Calculated properties

A C atom (bonded to 2 H and 2 C; one of 2 alike) of intact adsorbed 3-hexyne on bare Cu(111) (coverage 0.67 per nm²) was studied in r2SCAN on r2SCAN+rVV10 geometries, where its ground-state Bader charge of C equals 0.04 e, its Q_Bader of C (final state, incl. core-hole charge) equals -1.06 e and its number of electrons gained by the adsorbate on core-hole formation from Bader analysis, which overestimates the charge transfer equals 0.58.
Within rev-vdW-DF2, CHOH adsorbed on Ru(10-15) precovered with 1.2 dmpd per nm² (1.69 nm² cell, dmpd: 2,4-dimethylpentadienyl) is found to have a total net Bader charge summed over the adsorbate atoms of -0.31 e, a work function change upon adsorption, ΔΦ of 0.08 eV and a maximum harmonic vibrational wavenumber of the adsorbate of 3322 cm⁻¹.
A Hf atom (bonded to 1 N at 2.03 Å and 5 O at 2.11 to 2.21 Å; bonded to the added N; 3.2 Å into the monoclinic HfO2(010) from the electrode's outer plane) at N on O's site (4.5 Å into the monoclinic HfO2(010) from the electrode's outer plane) in a stack of monoclinic HfO2(010) between Mo(110) electrodes with 5.6 more O per nm² was studied in DFT-r2SCAN (remark: one small model of the interface), where its ground-state Bader charge of Hf equals 2.55 e and its electron accumulation on the atom upon its core ionization, counted over bands within approx. 1 eV of the Fermi level equals 0.30.
a single Ti adatom on Pt(111) under 1.5% of biaxial compression was studied in r2SCAN+rVV10 (remark: this method missed its lab check on metal adatoms; the program warned about an electronic state), where its E_b of the adatom relative to the free atom (negative = bound) equals -6.543 eV.
the reaction MoH2Cp2* → MoHCp2* + H* on Mo(110) was studied in RPBE//rev-vdW-DF2 (remark: an adsorbate's ring lies on the surface, and has nearly left its metal; it probably has a faster way to split), where its intrinsic activation energy of the surface step, from the adsorbed reactant equals 0.16 eV.
the reaction H2* → 2 H* on Ir(111) precovered with 5.8 I per nm² (1.03 nm² cell) was studied in r2SCAN+rVV10//rev-vdW-DF2 (remark: the same calculation in rev-vdW-DF2 missed its lab check on clean surfaces' barriers; no saddle, as the path falls straight to the products; the top lies below the separated reactants or products), where its energy at the proposed path's maximum minus that of the non-interacting adsorbed products equals 0.86 eV and its apparent activation energy along the proposed path, relative to the reactant in the gas phase equals -0.34 eV.
the reaction Ni(Me-amd)2* → Ni(CH3NC(CH3)NCH2)(Me-amd)* + H* on Ni/Si-terminated NiSi(111) precovered with 3.9 I per nm² (1.54 nm² cell, Me-amd: N,N'-dimethylacetamidinate) was studied in harmonic transition-state theory on r2SCAN+rVV10//rev-vdW-DF2 (remark: the same calculation in rev-vdW-DF2 missed its lab check on clean surfaces' barriers; the barrier may be far too high, as the path may not begin at the reactant's lowest pose; the layer rearranges into a higher form than its reference, and a lower one may exist; may be too fast, as any rise to the separated fragments isn't counted), where its log₁₀ of the reaction probability per gas-surface collision at 300 °C, without blocking by the layer equals 0.0.
In on the As site near the interface of HfO2 on In-terminated InAs(001) (8.2 Å into the InAs from interface 1, the upper cation-terminated (001) face of InAs against HfO2, site bonded to 4 In) was studied in DFT-HSE06 (remark: one site in one model), where its M_tot (spin) for charge state -1 equals 1 μ_B, its shortest bond distance from the In atom, to a neighboring In, charge state -1 equals 2.692 Å, its IAO-based partial atomic charge on In at total charge -1 equals -0.28 e and its largest local magnetic moment by Hirshfeld analysis, on In, charge state -1 equals 0.24 μ_B.
A Zn_Si center in cobalt disilicide (CoSi2) in Fm-3m was studied in DFT-r2SCAN (remark: not checked against measurements), where its Zn impurity formation energy, referenced to bulk Zn and bulk Si equals 1.35 eV.
Sc on Al's site next to Si on Al's site in wurtzite AlN in P63mc (in its lowest form at each charge) was studied in DFT-HSE06 (remark: not checked against measurements), where its acceptor ionization energy (0/-1) equals 5.28 eV, its pressure coefficient of the (0/-1) charge transition level with respect to the valence band edge equals 18 meV/GPa and its pressure coefficient of E_C − ε(0/-1) equals 25 meV/GPa.
A metal with a share of the trapped electrons at interstitial H (charge -1; with two electrons trapped on metals) in a-GaZnO (Ga:Zn = 5:1) was studied in r2SCAN ΔSCF (remark: not checked against measurements; a learned potential made the glass; some sites may ionize in a larger cell; some sites aren't minima in HSE06; most sites include a lasting rearrangement of the glass), where its 1σ scatter in ΔE_B(Ga 2p) over 57 sites where the atom is Ga equals 0.29 eV.
Within DFT-PBEsol, a single Mn adatom at a B step (with a triangular microfacet) of Ag(111) is found to have an E(step foot) − E(terrace) of -0.676 eV.
A H_i center in zircon-type ZrSiO4 (charge +1, C1 symmetry, local vibrational mode: the highest of 4, mainly a stretch of O-H) was studied in DFT-r2SCAN (remark: rough, as the stretch pulls hard on its neighbours), where its Δω_harm (H→D at the defect) equals -867.5 cm⁻¹, its H/D wavenumber ratio in the harmonic approximation on deuteration of the defect equals 1.373 and its change in harmonic vibrational frequency on ¹⁸O labelling of one ¹⁶O lying 1.00 Å from the H of the defect equals -10.4 cm⁻¹.
Within DFT-HSE06, a nearest-neighbor Fe_Ga–Be_Ga pair in wurtzite gallium mononitride (charge 0, spin 3, about C1 symmetry, nucleus: Ga with 4 N at 1.93 to 1.95 Å, 4.5 Å from the atom with the most spin) (remark: a state with opposed spins is lower; not HSE06's ground state; the isotropic part lacks core polarization) is found to have an A_iso(⁶⁹Ga) of -16.1 MHz and a b(⁶⁹Ga) (axial hf term, A∥ = a + 2b) of 0.16 MHz.
A nearest-neighbor O_C–Mg_C pair in diamond (carbon) (charge 0, spin 1, about Cs symmetry, nucleus: C with 3 C at 1.49 to 1.50 Å and 1 Mg at 2.01 Å, 4.31 Å from the atom with the most spin) was studied in r2SCAN on HSE06 geometries (remark: the ground state is unsure; in a test radical the isotropic part was over 25% off the all-electron value), where its ¹³C isotropic hyperfine parameter a_iso equals 58.3 MHz and its anisotropic ¹³C HFC A_aniso (A∥ = A_iso + 2A_aniso) equals 24.1 MHz.
A nearest-neighbor S_O–N_O pair in beta-gallia (charge 0, spin 1/2, on the O site with 3 Ga at a mean 1.91 Å and the O site with 3 Ga at a mean 1.87 Å, about C1 symmetry, nucleus: Ga with 4 O at 1.83 to 1.86 Å, 3.29 Å from the atom with the most spin) was studied in DD-PBE0 on HSE06 geometries (remark: this charge is never the stable one; the isotropic part lacks core polarization), where its A_iso(⁶⁹Ga) equals -8.08 MHz and its b(⁶⁹Ga) (axial hf term, A∥ = a + 2b) equals 0.39 MHz.
Within HSE06 ΔSCF on r2SCAN geometries, an O atom (neighbours Ga at 1.82 Å (which has 4 O), Ga at 1.85 Å (4 O), Zn at 2.07 Å (5 O); 2.41 Å from the defect) at an O vacancy with one H 2.2 Å away (charge -1; as H on metal; the missing O was bonded to 2 Ga and 1 Zn; the metals nearest to the vacant site are Ga at 1.2 Å, Zn at 1.9 Å, Ga at 2.4 Å, Ga at 2.7 Å and Zn at 3.1 Å) in a-GaZnO (Ga:Zn = 2:1) (remark: not checked against measurements; a learned potential made the glass; metals trap two of the electrons; without the cell's charged background, about 0.2 eV higher per unit of positive charge) is found to have an O 1s XPS binding energy shift vs. the mean over O atoms in the defect-free film of -0.43 eV.
the gas-phase protolysis MoO2(acac)2 + CH3OH → MoO2(CH3O)(acac) + Hacac (Hacac: acetylacetone (enol), acac: acetylacetonate) was studied in ωB97X-D3(BJ), where its length of the newly formed Mo–O bond in the first product equals 1.87 Å, its Mayer bond order of the new Mo-O bond in the first product equals 0.98, its Hirshfeld atomic charge of molybdenum in product 1 equals 0.96 e, its length of the newly formed H–O bond in the second product equals 1.01 Å and its Mayer bond index for the H-O bond formed in the second product equals 0.86.
A (111) slab of indium monoantimonide (InSb) in F-43m (18.9 Å thick slab, stepped cut, 9.27 × 9.27 Å surface cell, γ = 60°, Sb atom 1.47 Å below the topmost atom on one of the two faces) was studied in DFT-r2SCAN (remark: may depend on the slab's thickness), where its Bader effective charge Q equals -0.55 e and its shortest Sb-In interatomic distance equals 2.882 Å.
Within PBE0-D3(BJ)/SMD//B3LYP-D4, the aqueous cleavage of the Ge-H bond of GeH2(GeH3)-H (a cluster model of germanium) by F⁻ with NH4⁺ (reactants plus 3 explicit H2O, preformed etchant complex conc. 1 M, direct non-adduct route) (remark: this method missed its lab check; the change with temperature is unreliable; ωB97M-V's barriers for Ge and SiGe are far above those from measured etch rates) is found to have a log10 of the Eyring rate constant per bond (s⁻¹) at 80 °C and 1 M preassociated etchant of -9.3.
the gas-phase protolysis Al(C2H5)2(CH3O) + CH3OH → Al(C2H5)(CH3O)2 + C2H6 was studied in transition-state theory with Eckart tunneling on r2SCAN-D4//ωB97X-D3(BJ) (remark: the same calculation in ωB97M-V missed its lab check on rates; overstated, as the saddle lies below the reactants), where its log10 k at 100 °C (high-pressure limit, k in cm³ molecule⁻¹ s⁻¹) equals -10.3, its log10 k at 200 °C (high-pressure limit, k in cm³ molecule⁻¹ s⁻¹) equals -11.2, its log10 k at 300 °C (high-pressure limit, k in cm³ molecule⁻¹ s⁻¹) equals -11.8 and its log10 k at 400 °C (high-pressure limit, k in cm³ molecule⁻¹ s⁻¹) equals -12.2.
grain boundary diffusion of H along the Σ5 (210)[001] symmetric tilt grain boundary in fcc Al was studied in RPBE (remark: the same calculation in r2SCAN missed its lab check), where its activation energy Q for diffusion parallel to [001], incl. any defect formation equals 0.23 eV, its activation energy Q for diffusion parallel to [1-20], incl. any defect formation equals 0.23 eV, its minimum activation energy over directions, referenced to bulk diffusion equals 0.05 eV and its effective boundary activation energy with segregation, Q_gb + E_seg, minus the bulk activation energy (lowest-Q direction) equals -0.22 eV.
Vacancy-mediated platinum diffusion in niobium(III) nitride (NbN) in P-6m2 (substitutional on the Nb site, paired with V_Nb) was studied in PBEsol on r2SCAN geometries (remark: not checked against measurements; activation energies built on it missed their lab check), where its in-plane migration barrier, (001) plane equals 3.23 eV, its upper-bound activation energy for migration in three dimensions equals 3.81 eV and its highest transition-state energy among the impurity hops, referenced to the ground-state impurity–vacancy complex equals 2.79 eV.
Within r2SCAN molecular dynamics, one impact of a neutral 8 eV He atom on clean W(100) surface (θ = 0° from the surface normal, impact parameter b = 1.87 Å (W, top layer) and 0.60 Å (W, depth 1.5 Å), T_slab = 0 K, depth = 0 at the topmost host atom, negative above) (remark: one trajectory, not a mean) is found to have a nearest-neighbor distance of the projectile at t = 21.7 fs of 1.41 Å, a nearest-neighbor distance of the projectile at t = 27.3 fs of 1.76 Å, a nearest-neighbor distance of the projectile at t = 37.7 fs of 1.92 Å, a nearest-neighbor distance of the projectile at t = 45.8 fs of 2.59 Å, a nearest-neighbor distance of the projectile at t = 49.5 fs of 2.86 Å and a nearest-neighbor distance of the projectile at t = 56.5 fs of 3.56 Å.
The etch step (*Ge)2GeBr2 → the surface without it + GeBr2(g) (GeBr2 leaving; once the site has reacted with 1 Br2) on dimerized Ge(100)-(2×1) with one terminal Ge-Br bond per dimer atom (in-plane cell area of 1.28 nm²) was studied in r2SCAN+rVV10 (remark: this method missed its lab check on barriers; a lower path may exist; includes the strain of a crowded layer; one ligand starts as a bridge to another atom; other bonds change too), where its ΔE‡ equals 0.67 eV, its energy barrier for the back reaction from the adsorbed product complex equals 0.56 eV and its overall reaction barrier, taken as the greatest climb from any state to a later one on the energy profile including desorption equals 0.67 eV.
Within r2SCAN+rVV10//rev-vdW-DF2, the elementary step Al(CH3)2Cl* → Al(CH3)2* + Cl* on IrAl(110) (Al/Ir termination, CH2CHCH2 precoverage 2.9 nm⁻²) (A = 1.02 nm²) (remark: the same calculation in rev-vdW-DF2 missed its lab check on clean surfaces' barriers; the layer rearranges into a higher form than its reference, and a lower one may exist; the clean surface's value is doubtful) is found to have a difference in gas-referenced transition-state energy between the covered and clean surfaces (covered − clean) of 0.89 eV.
An O atom (bonded to 1 In and 2 Ga; 2.56 Å from the defect) at an O vacancy holding one H (charge +1; as H on metal; the missing O was bonded to 1 In, 1 Ga and 1 Zn; nearest metals In at 1.7 Å, Zn at 2.1 Å, Ga at 2.4 Å, In at 3.2 Å and In at 3.4 Å) in amorphous In-Ga-Zn oxide (In:Ga:Zn = 2:3:1) was studied in DFT-r2SCAN (remark: such values missed their lab check; a learned potential made the glass; includes a lasting rearrangement of the glass), where its nuclear quadrupole coupling constant C_Q of ¹⁷O equals 5.92 MHz and its EFG asymmetry parameter η equals 0.77.
Within rev-vdW-DF2//r2SCAN+rVV10, the reaction Sn(tfac)2* + 2 F* → Sn vacancy + SnF2(tfac)2(g) (tfac = trifluoroacetylacetonate) at a top Sn atom (originally bonded to 5 O and 1 F) on surface-fluorinated rutile-type SnO2(110) with an areal F density of 9.3 nm⁻² (cell area 1.29 nm²) (remark: not checked against measurements; a state may be metastable; sensitive to the slab's thickness) is found to have an E_des of the etch product of 1.97 eV.
An O atom (bonded to 2 In and 1 Ga; 3.64 Å from the defect) at an O vacancy (charge +2; the missing O was bonded to 1 In and 2 Ga; nearest metals Ga at 2.1 Å, Ga at 2.2 Å, In at 2.3 Å, Ga at 3.2 Å and In at 3.5 Å) in a-InGaO (In:Ga = 2:1) was studied in LAK on r2SCAN geometries (remark: such values missed their lab check; a learned potential made the glass), where its nuclear quadrupole coupling constant C_Q of ¹⁷O equals -2.65 MHz.
N on O's site near the interface of amorphous Al2O3 on amorphous In3GaZn2O8 (6.9 Å into the amorphous In3GaZn2O8 from interface 1, at a site bonded to 1 Ga + 1 In + 2 Zn) was studied in TASK (remark: one site in one model; includes a wider rearrangement of the stack; not converged with the cell's size; its depth differs with its charge; the same calculation in HSE06 missed its lab check), where its effective U for charge state +4 equals -0.71 eV and its effective U for charge state +3 equals 1.06 eV.
Within DFT-r2SCAN, a N_i center in bixbyite indium sesquioxide (overall spin moment 0 μB when the defect charge is +3, 1 μB when it is +2) (remark: a lower electronic state was found; one vibration describes it poorly; from an extrapolated curve; such values missed their lab check) is found to have a Huang–Rhys factor on the q = +2 potential energy surface, starting from the q = +3 structure of 56.
Within r2SCAN+rVV10, the TiO2-terminated (001) surface of tetragonal SrTiO3, bare before adsorbing 9.9 HF per nm² (cell area 1.21 nm²) (remark: a rebuilt layer, which a real surface needn't reach) is found to have a vacuum level offset between the modified and unmodified surfaces (modified minus unmodified), referenced to the bulk-like region of the slab of 0.88 eV.